First-principles data

Zr3MoN4 in Cmmm was studied in GGA-PBEsol, where its density of states within about 0.2 eV of the Fermi level equals 0.312 states/eV per atom.
Within vdW-DF-C09, hcp Tc in P63/mmc is found to have a resistivity times mean free path, ρλ (in the basal plane) of 5.485 10⁻¹⁶ Ω m² and a resistivity times mean free path, ρλ (along c) of 3.825 10⁻¹⁶ Ω m².
Within GGA-PBEsol, W2PtGe5 in P4/mmm is found to have a calculated band gap of 0.00 eV.
Na2ZnVF7 in Imma was studied in PBE+U, where its formation energy equals -3.01 eV/atom.
Within GGA-PBEsol, Nb2TiTaO8 in Pmmm (using the Nb2TiVO8 cell parameters) is found to have a density of states within about 0.4 eV of the Fermi level of 0.511 states/eV per atom.
barium iodide in P-3m1 was studied in PBEsol+D3(BJ), where its calculated band gap equals 3.15 eV.
Within GGA-PBEsol, RbScTi2O6 in I-42m (at 10 GPa) is found to have a hole mass (harmonic mean over directions) of 1.044 m_e.
TaTiNb2Cu4 in P4mm (at 4 GPa) was studied in GGA-PBEsol, where its density of states within about 0.2 eV of the Fermi level equals 0.774 states/eV per atom.
TaMnMoP3 in R3 was studied in SevenNet-0 (machine-learned potential) (remark: without LO-TO splitting), where its highest zone-center phonon equals 336 cm-1.
InGaSe2 in R3m was studied in PBE+D3(BJ), where its hole mass (harmonic mean over directions) equals 0.129 m_e, its shear modulus (Hill average) equals 17.73 GPa, its Young's modulus (Hill average) equals 44.30 GPa, its elastic constant C11 equals 76.81 GPa and its elastic constant C12 equals 22.40 GPa.
HfVSe4 in P2/m (under biaxial strain of -1.5% in the (100) plane) was studied in PBE+D3(BJ), where its magnetic moment equals 0.19 μB/atom.
MnFePd3Ni3 in Amm2 was studied in GGA-PBE, where its volume equals 13.1 Å³/atom.
NaLiTa2O6 in Fm-3m was studied in GGA-PBEsol (remark: doubtful), where its hole mass (harmonic mean over directions) equals 1.641 m_e.
Within PET-OMAD-S (machine-learned potential), WMo3Ir2Pt2 in Pmm2 is found to have a volume of 14.7 Å³/atom.
WMoTe4 in P-6m2 (under biaxial strain of +1.5% in the (0001) plane) was studied in DFT-LDA, where its hole mass (harmonic mean over directions) equals 1.250 m_e.
GeSi3O8 in Cmmm (+3% biaxial strain in the (010) plane, other dimensions held) was studied in HSE06@PBE, where its calculated smallest direct gap equals 4.709 eV.